Calculated properties

In₂O₃ glass, reaction In-O + NH3 → In-NH2 + H-O of one molecule with one In-O bond, for a single typical 2.15 Å bond, target In 5-fold coordinated by O, leaving O 4-fold by In at 99°, 102° and 107° to the bond
functional: r2SCAN+rVV10
remark: this method missed its lab check on reaction energies; a learned potential made the glass; other bonds change too; the search is unsure in glasses with a metal; the attacked bond doesn't fully break
free energy of reaction (each gas at 1 bar, 25 °C): 2.14 eV
free energy of reaction (each gas at 1 bar, 400 °C): 2.80 eV
free energy of reaction (each gas at 1 bar, 900 °C): 3.64 eV

amorphous ZrSiO4, reaction Zr-O + NH3 → Zr-NH2 + H-O of one molecule with one Zr-O bond, at one 2.24 Å bond picked as typical, with the attacked Zr bonded to 6 O, and the leaving O to 1 Si and 2 Zr at angles of 106° and 129° to the bond
functional: PBE0-D3(BJ) on r2SCAN+rVV10 geometries
remark: a learned potential made the glass
theoretical gap of the cell at Γ (before the molecule comes): 6.17 eV
theoretical gap of the cell at Γ (with the molecule beside it, before it reacts): 6.15 eV

free-standing (100) slab of antipolar orthorhombic (Pbca) HfO₂ with 6 cation layers, indexing cell 10.0 Å × 5.2 Å × 5.0 Å, HCl uptake of 2 per 26 Å² per side
functional: r2SCAN+rVV10
remark: not checked against measurements; the bare film is only metastable
energy change from the bare film (per HCl taken up, negative if favorable): -2.104 eV

reaction Si2Cl6* → SiCl2SiCl3* + Cl* on Si-terminated PtSi(011) (axes b < a < c) precovered with 3.8 PF3 per nm², lateral cell area: 1.58 nm²
functional: rev-vdW-DF2
remark: this method missed its lab check on clean surfaces' barriers; the layer has a lower arrangement that the search missed; the surface itself rearranges; DFT didn't follow the whole path
activation barrier from the adsorbed reactant: 0.84 eV
energy of the transition state relative to the gas-phase reactant: 0.37 eV

a shorted capacitor of polar (Pca21) Hf0.5Zr0.5O2 (001) between Au(110) electrodes, 8 cation planes thick, ordered alloy, fcc Au strained to fit the film, abrupt single-domain model, polarization counted from cubic fluorite
functional: PBEsol on r2SCAN+rVV10 geometries
remark: the same calculation in r2SCAN+rVV10 missed its lab check; the electrode is strained by up to 6.0%; an electrode reconstructed; includes any change in the interface's bonding
change in the electron barrier on polarization switching (pointing away from the electrode minus toward it): -0.07 eV

gaseous MnCpF, name: (cyclopentadienyl)fluoromanganese
functional: binary-encounter-Bethe (BEB) theory on G0W0 levels//ωB97X-D3(BJ)
remark: not checked against measurements
total electron-impact ionization cross section at 10 eV: 0.259 Å²
total electron-impact ionization cross section at 12 eV: 0.827 Å²
total electron-impact ionization cross section at 15 eV: 2.22 Å²
total electron-impact ionization cross section at 20 eV: 5.37 Å²
total electron-impact ionization cross section at 30 eV: 10.2 Å²
total electron-impact ionization cross section at 50 eV: 14.6 Å²

model 3 of a 4H-SiC slab with SiO₂-covered polar surfaces, Si atom (bonded to 2 O at 1.64 to 1.67 Å, 1 C at 1.94 Å and 1 Si at 2.50 Å; 1.4 Å from the defect's centre; 1.3 Å into the amorphous SiO2 from the interface at the C face (000-1) of 4H-SiC) at an O vacancy (charge 0; 1.7 Å into the amorphous SiO2 from the interface at the C face (000-1) of 4H-SiC) in a stack
functional: PBEsol ΔSCF on HSE06 geometries
remark: atoms' shifts narrowly missed their lab check; one small model of the interface; the frozen core made Si's shifts 12% too large in test molecules; includes this model's interface dipole
core-level Si 2p binding-energy shift (relative to the mean line inside the 4H-SiC without the defect): 1.27 eV
initial-state part of the Si 2p shift (relative to the mean line inside the 4H-SiC without the defect): 0.92 eV
final-state (screening) part of the Si 2p shift (relative to the mean line inside the 4H-SiC without the defect): 0.35 eV

Si(001)-(2×1)-Br surface, neutral Te atom on Si's site, lateral cell area of 2.36 nm²
functional: RPBE//r2SCAN+rVV10
remark: r2SCAN+rVV10 missed its lab check
segregation energy from the ninth atomic layer to the top atomic layer (negative if favourable): -1.17 eV
segregation energy from the ninth atomic layer to the second atomic layer (negative if favourable): -0.36 eV
segregation energy from the ninth atomic layer to the third atomic layer (between the dimer rows) (negative if favourable): -0.05 eV
segregation energy from the ninth atomic layer to the fourth atomic layer (between the dimer rows) (negative if favourable): -0.14 eV
segregation energy from the ninth atomic layer to the fourth atomic layer (under a dimer row) (negative if favourable): 0.00 eV
segregation energy from the ninth atomic layer to the sixth atomic layer (negative if favourable): 0.02 eV

C-type scandium oxide, migration of the Au interstitial, path: the lowest for long-range travel, charge +1
functional: HSE
remark: not checked against measurements
migration barrier: 1.18 eV

GaN(10-10), with one NH2 on each top Ga and one H on each top N, etch step *NH + HBr(g) → Br (held as an anion, near the surface but with no covalent bond to it) + *NH-H (HBr splitting its H-Br bond), 0.99 nm² cell
functional: HSE06-D3(BJ)//r2SCAN+rVV10
theoretical gap of the thin slab with its surface states (before the step): 3.57 eV
highest occupied level of the slab (before the step, relative to vacuum): -5.73 eV
lowest unoccupied level of the slab (before the step, relative to vacuum): -2.15 eV
theoretical gap of the thin slab with its surface states (with the products adsorbed): 2.91 eV

first transition state for cleavage of the Ga–N bond in the GaN cluster model GaF₂(H₂O)-NHGa(OH)₂(H₂O) by HF₂⁻ in aqueous solution, 3 further explicit waters, etchant at 1 mol/L, a path on which the metal first binds the new group; at this point: Ga-F forms
functional: B3LYP-D4/C-PCM
Ga-N distance (bond to the leaving group): 1.931 Å
magnitude of the imaginary frequency: 118 cm-1
Ga-F distance (forming bond): 2.637 Å
angle between the forming bond and the bond to the leaving group: 80 degrees

wurtzite ZnO(0001) capacitor with short-circuited W(110) electrodes, 8 cation planes, bcc W electrodes strained to the film, single domain
functional: PBEsol with a finer k-mesh on r2SCAN+rVV10 geometries
remark: the same calculation in r2SCAN+rVV10 missed its lab check; an interface reacted; sensitive to the k-mesh; a band edge is near the Fermi level in r2SCAN+rVV10, so carriers may spill into the film; includes any change in the interface's bonding
change in the electron barrier on polarization switching (pointing away from the electrode minus toward it): -0.25 eV

amorphous In-Ga oxide (In:Ga = 2:1), O atom (bonded to 3 In and 1 Ga; to 2 In and 1 Ga without the defect; 2.85 Å from the defect) at interstitial H (charge -1; as H on metal; nearest metals In at 1.8 Å, Ga at 2.5 Å, Ga at 2.8 Å, Ga at 2.9 Å and Ga at 3.0 Å)
functional: r²SCAN
remark: such values missed their lab check; a learned potential made the glass; usually not the lowest form at this charge; includes a lasting rearrangement of the glass; the sign means little, as η is near 1
quadrupole coupling C_Q of ¹⁷O: 3.27 MHz
field-gradient asymmetry η: 0.90

second intermediate species formed as H₃PO₄ splits the silicon–oxygen bond of Si(OSiH₃)(OH)₂-OSiH₃ (a cluster mimicking SiO₂) in aqueous solution, 6 further explicit waters, etchant at 1 mol/L, associative path; at this point: adduct
functional: B3LYP-D4/C-PCM
Si-O distance (bond to the leaving group): 1.939 Å

Si–Si bond scission by aqueous OH⁻ in Si(OH)₃-Si(SiH₃)(GeH₃)₂ (SiGe cluster model), 3 extra explicit H2O, [etchant] = 1 M, associative pathway
functional: r2SCAN-D4/SMD//B3LYP-D4
remark: this method missed its lab check; the change with temperature is unreliable
log10 of the Eyring rate per bond in s⁻¹ (80 °C, 1 mol/L of etchant): 4.4

bare ZrN(100), ordered monolayer of the carboxylic acid C19H38O2 (R-COOH → RCOO* + ½ H2, R = octadecyl), 3.82 molecules per nm², 2 per cell
functional: rev-vdW-DF2
remark: this kind of calculation missed its lab check; such tilts were far too large
mean tilt of the tails from the surface normal: 47 degrees

SnF₄ (bulk) (space group I4/mmm), etch reaction SnF4(s) + NH3(g) → SnF3(NH2)(g) + HF(g)
functional: RPBE//r2SCAN+rVV10
remark: only r2SCAN+rVV10 has a lab check's verdict
overall reaction energy per atom removed: 0.62 eV

excess Ni atom in non-crystalline As₂Se₃, q = +1, midgap Fermi level, mean over the most stable site in each supercell
functional: r²SCAN
remark: not checked against measurements; a learned potential made the glass; the guest binds to a flaw of the glass in some cells
solution energy (against bulk Ni): 0.12 eV
solution energy (against a free Ni atom): -4.47 eV

cubic Y2O3 (space group Ia-3), Ge on Y's site next to Si on Y's site, charge -2, C1 symmetry, local vibrational mode: the highest of 3, mainly a stretch of O-Si
functional: r²SCAN
remark: its lab check passed, but had no case like this
harmonic wavenumber: 857 cm-1
harmonic wavenumber (³⁰Si in place of ²⁸Si at the defect's Si): 846 cm-1
harmonic wavenumber (¹⁸O in place of ¹⁶O at an O 1.65 Å from the defect's Si): 832 cm-1

bare GaAs(110), band of the symmetric C-H stretch of CH3 bonded to Si (3 modes per cell) at the reacting site after the step SiMe3(NMe2) → SiMe3* + NMe2*, 1.4 nm² cell
functional: r2SCAN+rVV10
remark: the product may have lower forms
harmonic wavenumber (intensity-weighted mean): 2991 cm-1
anharmonic wavenumber (Morse estimate): 2862 cm-1
harmonic wavenumber with D in place of H: 2147 cm-1

bilayer of α-In2Se3-type Al2Te3 (fourfold side down) sliding from AbBcA BcCaB to AbBcA CaAbC stacking, stacking written from the bottom layer up, anion sites capitalized
functional: optB86b-vdW
remark: not checked against measurements
lattice constant (fixed at the lone layer's): 4.090 Å

alpha-alumina (space group R3̄c), Hf_Al–Ca_Al center, charge +1, spin 1/2, about C1 symmetry, nucleus: O with 3 Al at 1.86 to 1.94 Å, 1 O at 2.12 Å and 1 Ca at 2.13 Å, 2.12 Å from the atom with the most spin
functional: r2SCAN on HSE06 geometries
quadrupole coupling eQVzz/h of ¹⁷O: -6.00 MHz
net spin on the atom (in its Voronoi cell): 0.411 electrons

hydrogen-passivated Si(100)-2×1 surface with one H bonded to each dimer Si atom, reaction Si-H* + InCl3 → Si-InCl2* + HCl (ligand exchange on a hydrogen-ended surface), lateral cell size 1.18 nm²
functional: HSE06-D3(BJ)//r2SCAN+rVV10 with a ωB97M-V cluster correction
remark: not checked against measurements; other bonds change too
reaction energy (from the separated reactants to the separated products): -0.06 eV
reaction energy (from the separated reactants to the adsorbed products, before desorption): -0.45 eV
desorption energy of the gaseous product: 0.39 eV

polar orthorhombic (Pca21) HfO2 with Ca on 6.25% of the cation sites and W on 6.25% of the cation sites, stress-free, one quasi-random Hf28Ca2W2O64 cell, single domain, axis 1 the long one and 3 along the polarization as counted from fluorite
functional: r2SCAN+rVV10
remark: not checked against measurements
piezoelectric constant d33: -2.2 pm/V
piezoelectric constant d31: -3.9 pm/V
piezoelectric constant d32: -1.7 pm/V
piezoelectric constant d15: -2.8 pm/V
piezoelectric constant d24: 7.2 pm/V
piezoelectric constant d33,f of a clamped film (along c): -3.89 pm/V

(101)-oriented α-cristobalite SiO₂ with 4.9 × 10¹⁴ surface F atoms/cm², C atom (bonded to 2 H, N and C; C-N 1.46 Å, C-C 1.53 Å; one of 3 alike) of intact adsorbed Hf(NEtMe)4, areal coverage of 0.61 per square nanometer
functional: PBEsol ΔSCF on r2SCAN+rVV10 geometries
remark: its lab check passed, but had no case like this
core-level C 1s binding energy (from the vacuum level of the adsorbate-free surface, calibrated to one measured line): 291.33 eV

low-density amorphous InGaZnO₄ (5.53 g/cm³), O atom (of a hydroxyl; neighbours Ga at 1.95 Å (which has 4 O), Zn at 1.98 Å (4 O); H at 1.002 Å; 1.0 Å from the defect) at interstitial H (charge +1; as a hydroxyl; nearest metals Ga at 2.3 Å, Zn at 2.3 Å, Zn at 2.7 Å, Ga at 2.8 Å and In at 3.0 Å)
functional: LAK with a full core hole on r2SCAN geometries
remark: such values missed their lab check; a learned potential made the glass
shift of the onset of the O K-edge absorption (relative to the same atom without the defect): 1.16 eV
shift of the centroid of the O K-edge absorption (relative to the same atom without the defect): 0.91 eV

single H substituting for one O in amorphous In–Sc oxide of composition In:Sc = 5:1, site-averaged
functional: DD-PBE0
remark: a learned potential made the glass; not checked against measurements; in r2SCAN it would probably ionise first at some sites
lowest single-hop barrier (charge +1, from H on metal to a hydroxyl): 1.49 eV

reaction Si2H6* → 2 SiH3* on Co/Si-terminated CoSi(100) precovered with 1.9 (Cp) per nm², lateral cell area: 1.56 nm²
functional: rev-vdW-DF2
remark: this method missed its lab check on clean surfaces' barriers; the clean surface's value is doubtful; the clean surface's cell may differ in width
energy of the transition state less that on the clean surface, both relative to the gas: -0.01 eV

hydroxylated MgO(111) surface (13.1 bridging OH per nm²) after adsorption of 1.1 HCl per nm², removal of one surface atom as H2O(g), A = 0.92 nm² per surface cell
functional: rev-vdW-DF2//r2SCAN+rVV10
remark: not checked against measurements; an upper bound
removal energy (at the easiest site found, with any ligands taken from the surface): 0.68 eV

an O vacancy with added N near the interface of amorphous Al2O3 on amorphous InGaZnO4, 5.1 Å into the amorphous Al2O3 from interface 2
functional: HISS
remark: one site in one model; includes a wider rearrangement of the stack; a lower structure may be missing; the defect moves or rebonds away from this site; an unsure charge correction; not checked against measurements
binding energy (positive if bound) relative to a free N atom (Fermi level at the VBM of amorphous InGaZnO4): 8.94 eV

zinc oxide, N_O–Ga_Zn center, most stable geometry for each charge state
functional: HSEsol
remark: not checked against measurements
lowest principal value of the elastic dipole (positive if it expands the crystal) (charge +1, Fermi level at the valence band top): -1.0 eV
middle principal value of the elastic dipole (positive if it expands the crystal) (charge +1, Fermi level at the valence band top): 3.5 eV
highest principal value of the elastic dipole (positive if it expands the crystal) (charge +1, Fermi level at the valence band top): 3.5 eV

single tungsten atom on the (110) face of niobium
functional: transition-state theory on PBEsol with r2SCAN+rVV10's prefactor
remark: the same calculation in r2SCAN+rVV10 missed its lab check on barriers
rate per path of hopping in the easiest direction (25 °C): 420 s⁻¹
rate per path of hopping in the easiest direction (100 °C): 35000 s⁻¹
rate per path of hopping in the easiest direction (250 °C): 5.4e+06 s⁻¹
rate per path of hopping in the easiest direction (400 °C): 8.9e+07 s⁻¹